Computed values

We ran r²SCAN + Landauer transport on ruthenium at a Σ5 (001) twist grain boundary in face-centered cubic copper (substituting for Cu, 3.13 solute atoms per nm²) (remark: this method missed its lab check on pure metals' clean boundaries; what a magnetic solute adds depends strongly on the functional; the functionals differ on the solute's moment; may not be converged) and found that its change in specific resistance relative to the clean grain boundary is 0.359 fΩ m², its Sharvin-corrected specific resistance is 0.517 fΩ m², its 1 − T̄ (T̄ = mean electron transmission probability) is 36.4 % and its Landauer–Büttiker conductance per unit area is 0.7033 ×10¹⁵ S/m². When N at the Σ11 (332)[1-10] symmetric tilt grain boundary in bcc Mo (interstitial, 4.3 solute atoms per nm²) is calculated with r²SCAN + Landauer transport (remark: this method missed its lab check on pure metals' clean boundaries; may not be converged), the change in specific resistance relative to the clean grain boundary is 0.143 fΩ m², the Sharvin-corrected specific resistance is 1.06 fΩ m², the 1 − T̄ (T̄ = mean electron transmission probability) is 56.0 % and the Landauer–Büttiker conductance per unit area is 0.5298 ×10¹⁵ S/m².